DFT results

amorphous SiO₂ surface with an OH density of 4.1 nm⁻², reaction O-[C3H9Si]* + Ru(acac)2(CO)2 → O-Ru(acac)(CO)2* + [C3H9Si]acac (Ru(acac)2(CO)2 = bis(acetylacetonato)dicarbonylruthenium) at a full inhibitor layer of (dimethylamino)trimethylsilane (bound by SiMe3(NMe2) + H* → SiC3H9* + C2H7N; 2.8 per nm²), less one molecule per cell,, surface cell area 1.45 nm² by rev-vdW-DF2//r²SCAN+rVV10 (remark: not checked against measurements; one patch of a glass that a learned potential made; the slab has a lower form) -> final-state energy with products adsorbed, relative to reactants at infinite separation 1.86 eV, ΔE, separated reactants → separated products 1.81 eV
substitutional nitrogen (N_O) with additional fluorine near the a-Al₂O₃/a-InGaZnO₄ heterointerface, 6.5 Å deep in a-InGaZnO₄, measured from interface 1 by r²SCAN (remark: one site in one model; the glass itself may hold the carrier; includes a wider rearrangement of the stack; the same calculation in HSE06 missed its lab check) -> 0/-2 trap level above the valence band edge of amorphous InGaZnO₄ 1.41 eV
reaction Ru(C2H5)Cp(CO)2* → Ru(C2H5)(CO)2* + (Cp)* on Ru(10-15) by harmonic transition-state theory on r²SCAN+rVV10//rev-vdW-DF2 (remark: the same calculation in rev-vdW-DF2 missed its lab check on barriers; an earlier saddle may be higher; only an estimate, as no saddle converged) -> lg(k_fwd/s⁻¹) at 200 °C 6.2, lg(k_fwd/s⁻¹) at 300 °C 7.5, lg(k_fwd/s⁻¹) at 400 °C 8.4, common logarithm of the rate constant of the back reaction in s⁻¹ per site, at 300 °C and unit coverages -12.5, log10 of the reaction probability per gas-surface collision at 300 °C 0.0
surface reaction SiH₂F_ads → SiH₂_ads + F_ads on tetragonal MoSi₂(110) terminated by both Mo and Si atoms by rev-vdW-DF2 -> length of the breaking F-Si bond in the transition state 2.94 Å, magnitude of the imaginary frequency at the transition state in the rigid-slab approximation 82 cm-1, net charge on the adsorbate at the saddle point (Bader partitioning) -0.81 e, zero-point energy contribution to the forward activation barrier -0.05 eV
amorphous WO₃ surface bearing 4.1 OH groups per square nanometer, a model of the native oxide on W metal, reaction O-H* + HfCpCl3 → O-HfCl3* + CpH (HfCpCl3 = trichloro(cyclopentadienyl)hafnium), in-plane cell area 1.46 nm², pressure of the gas 10 Pa by transition-state theory on optB88-vdW//r²SCAN+rVV10 (remark: r2SCAN+rVV10 missed its lab check on sticking probabilities; one patch of a glass that a learned potential made; with estimated vibrations) -> log10[k(250 °C)/s⁻¹] for the adsorbed precursor state reacting 4.4
Si2N2O (Cmc21), Zn on Si's site, charge 0, spin 1, about C1 symmetry, nucleus: Si with 1 O at 1.61 Å and 3 N at 1.71 to 1.73 Å, 1.73 Å from the atom with the most spin by DD-PBE0 on HSE06 geometries -> atomic spin population (Voronoi partitioning) -0.001 electrons
bare CoSi2(111), ending in a Si-Co-Si trilayer, Cl atom (bonded to Zr, and to Si of the surface; one of 2 alike) of intact adsorbed ZrCl4, coverage 0.91 per nm² by RPBE ΔSCF on r²SCAN+rVV10 geometries (remark: its lab check passed, but had no case like this; at best metastable, as a reacted form is lower) -> Cl 2p3/2 XPS peak position on a Fermi-referenced binding-energy scale calibrated with one measured line 198.77 eV
InGaZnO₄ quenched into the amorphous state at 270 K ps⁻¹, In atom (neighbours O at 2.06, 2.11, 2.16, 2.19 and 2.23 Å; nearest metal In at 3.22 Å; 4.35 Å from the defect) at an O vacancy (charge +1; the missing O was bonded to 3 In and 1 Ga; nearest metals In at 2.1 Å, In at 2.3 Å, Ga at 2.7 Å, In at 2.8 Å and In at 3.6 Å) by LAK on r²SCAN geometries (remark: not checked against measurements; a learned potential made the glass; it may ionize in a larger cell; the isotropic part lacks core polarization; this form is never the stable one in HSE06) -> a_iso(¹¹⁵In) 132 MHz, smallest-magnitude eigenvalue of the In-115 hyperfine matrix 130 MHz, principal value of A(¹¹⁵In) with the second-largest magnitude 130 MHz, A_max(¹¹⁵In) (hyperfine principal value of largest magnitude) 135 MHz